Simulation summary

Mn2Mo3O8 in P63mc, no. 186; revPBE+D3 (remark: D3 may have made this false); theoretical band gap: 0.63 eV
ZrI3 in Pmmn, no. 59; r²SCAN; formation energy: -1.14 eV/atom [lab value: ZrI3 (phase not stated): formation enthalpy -397.48 kJ/mol (298 K)]